Computed values

* CdBeS2 (I-42d), (110) surface: r²SCAN+rVV10 surface formation energy 0.69 J m⁻²
* ZnMnSi2O6 (P21/c), (110) surface: r²SCAN+U surface formation energy 0.91 J m⁻²
* trigonal Bi2Hg(01-12) surface (P-3m1, No. 164): r²SCAN+rVV10 (remark: perhaps lowered by a distortion) surface formation energy 0.44 J m⁻²
* trigonal SbTe2(11-21) surface (P-3m1, No. 164): r²SCAN+rVV10 surface formation energy 0.27 J m⁻²
* rhombohedral Ge4SeTe3(10-14) surface (R3m, No. 160): r²SCAN+rVV10 surface formation energy 0.36 J m⁻²
* CInZr2 MAX phase(10-11) surface: r²SCAN surface formation energy 1.89 J m⁻²
* tetragonal MgTh(103) surface (P4/nmm, No. 129): GGA-PBEsol surface formation energy 1.06 J m⁻²
* orthorhombic Cu2Tb7Te2(011) surface (Imm2, No. 44): r²SCAN surface formation energy 0.79 J m⁻²
* monoclinic CaCoN2Sr(100) surface (C2/m, No. 12): r²SCAN surface formation energy 0.74 J m⁻²
* orthorhombic Cd2N4SiSn(010) surface (Pmn2_1, No. 31): r²SCAN surface formation energy 1.15 J m⁻²
* tetragonal Ge2MnPd7(103) surface (I4/mmm, No. 139): r²SCAN surface formation energy 1.36 J m⁻²
* monoclinic CeO5Te(010) surface (C2/c, No. 15): r²SCAN surface formation energy 0.90 J m⁻²
* monoclinic In3S2Se2(10-1) surface (C2/m, No. 12): r²SCAN surface formation energy 0.26 J m⁻²
* CuAu-ordered InAlAs2 (P-4m2), (110) surface: r²SCAN surface formation energy 0.92 J m⁻²
* orthorhombic La2PdSe3(100) surface (Pnma, No. 62): r²SCAN+rVV10 surface formation energy 0.78 J m⁻²
* LaCu2In2 (P4/nmm), (103) surface: r²SCAN+rVV10 surface formation energy 1.25 J m⁻²